Calculations on interstitial Cl in h-BN (P63/mmc) with r²SCAN+rVV10 yield a r_min(Cl–N), charge state q = +1 of 2.08 Å, a r_min(Cl–B), charge state q = 0 of 2.21 Å and a r_min(Cl–B), charge state q = -1 of 1.90 Å.